Task: estimate the transition-state theory on r2SCAN+rVV10 result for a single N2 molecule on suspended graphene with one H-terminated nanopore (ten atoms of two adjacent rings missing, one H on each of 8 rim atoms) (remark: not checked against measurements; rough, by a factor of ten or more; no tunnelling).
Answer: per-pore rate of crossing the membrane barrier as log₁₀(r/s⁻¹), from the free gas at 25 °C and 1 bar 1.6, per-pore permeation prefactor as log₁₀(A/s⁻¹), from the free gas at 25 °C and 1 bar 5.6, per-pore rate of crossing the membrane barrier as log₁₀(r/s⁻¹), from the free gas at 400 °C and 1 bar 4.4 and per-pore permeation prefactor as log₁₀(A/s⁻¹), from the free gas at 400 °C and 1 bar 6.2

Q: What does r2SCAN+rVV10 give for P21/c ZrO2 with 3.12% of the cations replaced by Mg, charge-balanced by O vacancies at 1.56% site concentration (εxx = εyy = +2% referred to the polar phase's (111) plane, this phase's own lowest-energy orientation, one SQS realization, Zr31MgO63)?
A: The CN_eff(Mg) is 5.5, the mean Mg bond length is 2.108 Å, the CN_eff(Zr) is 6.6, the mean Zr bond length is 2.136 Å, the CN_eff(O) is 3.4 and the mean O bond length is 2.133 Å.

Task: estimate the RPBE ΔSCF on r2SCAN+rVV10 geometries result for a C atom (bonded to H and 2 O) of intact adsorbed HCOOH on bare TiN (100) substrate (adsorbed at a surface density of 0.86 × 10¹⁴ per cm²) (remark: its lab check passed, but had no case like this; at best metastable, as a reacted form is lower).
Answer: C 1s XPS peak position on a Fermi-referenced binding-energy scale calibrated with one measured line 287.33 eV

Task: estimate the PBE0-D3(BJ)//ωB97X-D3(BJ) result for the gas-phase dissociative ionization e⁻ + MeCH=NH → CH3CNH⁺ + H + 2 e⁻ (parent molecule: ethanimine).
Answer: thermochemical onset at 0 K 10.21 eV

Q: What does rev-vdW-DF2 give for B–O bond scission of BO* to B* + O* over the Al/Co termination of CoAl(110) (remark: this method missed its lab check)?
A: The activation energy from the adsorbed reactant is 1.46 eV.

Task: estimate the PBEsol ΔSCF on r2SCAN+rVV10 geometries result for a Cl atom (in Cl3Hf; bonded to Hf; one of 3 alike) of reacted HfCl4 (split into Cl3FHf (with F from the slab, on F) and Cl (on Si)) on F-terminated Si(100)-(2×1) (one F per dimer atom) (adsorbed at a surface density of 0.85 × 10¹⁴ per cm²) (remark: not checked against measurements; other products may be lower).
Answer: Cl 2p3/2 CLS vs. Hf-bonded Cl in gas-phase HfCl4 -1.30 eV

Task: estimate the transition-state theory on r2SCAN+rVV10 result for the reaction SiMe3(NHSiMe3) → C6H18NSi2* + H* (by C-H scission; SiMe3(NHSiMe3) = hexamethyldisilazane) on bare (0001) face of ruthenium (in-plane cell area 1.01 nm², pressure of the gas 10 Pa) (remark: this method missed its lab check on sticking probabilities; assumes that the H is carried off; with estimated vibrations).
Answer: log10(r_net / s⁻¹) per site at 150 °C, competing reactions neglected 4.3, log10(r_net / s⁻¹) per site at 250 °C, competing reactions neglected 4.2, log10(r_net / s⁻¹) per site at 350 °C, competing reactions neglected 4.0 and log10(r_net / s⁻¹) per site at 450 °C, competing reactions neglected 3.4

Q: What does DFT-r2SCAN give for interstitial O atom at the (211) twin interface of WSi2 (C11b) (one solute per 0.85 nm² of boundary area) (remark: not checked against measurements)?
A: The solute-induced change in the work of separation per solute atom in the Rice-Wang model, lowest-energy site on either fracture surface (negative = embrittling) is -3.15 eV, the solute-induced change in work of separation, with the solute at its most stable site on either fracture surface is -0.59 J/m² and the segregation energy at the free surface for the solute in its preferred site on either fracture surface, zero at an interstitial site in bulk WSi2 (negative = segregates) is -5.43 eV.

Q: What does DFT-r2SCAN give for the 102 O atoms in amorphous In-Ga-Zn oxide (In:Ga:Zn = 4:1:1) (defect-free, quenched sample 1) (remark: not checked against measurements; a learned potential made the glass)?
A: The standard deviation of the initial-state O 1s core-level shift across atoms is 0.36 eV, the lowest initial-state O 1s core-level shift (CLS) with respect to the mean binding energy is -0.97 eV and the max. initial-state O 1s BE shift (vs. the mean of these O atoms) is 0.90 eV.

Q: What does transition-state theory on HSE06-D3(BJ)//r2SCAN+rVV10 give for the reaction [C5H7O2]* + Hf(NMe2)4 → NMe2* + [C5H7O2]Hf(NMe2)3* (Hf(NMe2)4 = tetrakis(dimethylamido)hafnium) at a full inhibitor layer of acetylacetone (enol) (bound by Hacac + OH* → C5H7O2* + H2O; 2.8 per nm²) on Cu2O(100) model of the Cu native oxide, with 5.6 bridging OH sites per nm² (in-plane cell area 1.43 nm², pressure of the gas 10 Pa) (remark: not checked against measurements; a surface atom is drawn up, over an unknown barrier; from a constrained structure, not a true saddle; in the adsorbed product the ligand only bridges to the surface; the product can fall back, so it assumes a further step that takes 1 s; with estimated vibrations)?
A: The log10(r_net / s⁻¹) per site at 150 °C, competing reactions neglected is -25.4, the log10(r_net / s⁻¹) per site at 250 °C, competing reactions neglected is -21.9 and the log10(r_net / s⁻¹) per site at 350 °C, competing reactions neglected is -21.1.

Q: What does B2GP-PLYP-D3(BJ)//ωB97X-D3(BJ) give for the gas-phase dissociative ionization e⁻ + SnMe3Ph → SnMe3 + Ph⁺ + 2 e⁻ (remark: not checked against measurements)?
A: The thermochemical onset at 0 K is 11.66 eV.

Q: What does DFT-r2SCAN give for Mo [Im-3m, #229] ((112)[11-1] shear loading, all other σij = 0) (remark: not checked against measurements; in r2SCAN an instability sets in before the peak)?
A: The γ_eng at τ_peak is 35 %.

Q: What does r2SCAN+rVV10 give for Si-doped antipolar orthorhombic Pbca ZrO2 with 6.25% of the cation sites occupied by Si (εxx = εyy = -3% referred to the polar phase's (111) plane, this phase's own lowest-energy orientation, one SQS realization, Zr30Si2O64) (remark: not checked against measurements)?
A: The short lattice constant of the pseudocubic cell is 4.980 Å, the intermediate pseudocubic lattice parameter is 5.037 Å and the long-axis lattice parameter of the pseudocubic cell is 5.190 Å.

Task: estimate the PBE0-D3(BJ)//ωB97X-D3(BJ) result for the gas-phase dissociation ZnMe2(NH3) → ZnMe2 + NH3 (remark: not checked against measurements).
Answer: bond dissociation energy (BDE) at 0 K 0.27 eV

Q: What does binary-encounter-Bethe (BEB) theory on Hartree-Fock orbitals with an ωB97M-V threshold give for gaseous BF3(thf) (name: trifluoro(tetrahydrofuran)boron) (remark: not checked against measurements)?
A: The 12 eV total electron ionisation (EI) cross-section is 0.0284 Å², the 15 eV total electron ionisation (EI) cross-section is 0.363 Å², the 20 eV total electron ionisation (EI) cross-section is 2.33 Å², the 30 eV total electron ionisation (EI) cross-section is 6.94 Å², the 50 eV total electron ionisation (EI) cross-section is 11.9 Å² and the 70 eV total electron ionisation (EI) cross-section is 13.7 Å².

Task: estimate the ωB97M-V//ωB97X-D3(BJ) result for the gas-phase dissociative ionization e⁻ + Co(NMe2)2 → Co(NMe2) + NMe2⁺ + 2 e⁻ (remark: not checked against measurements; a ground state's spin is unsure; spin-contaminated; the ion is taken intact, though it has a lower isomer).
Answer: thermochemical onset at 0 K 11.68 eV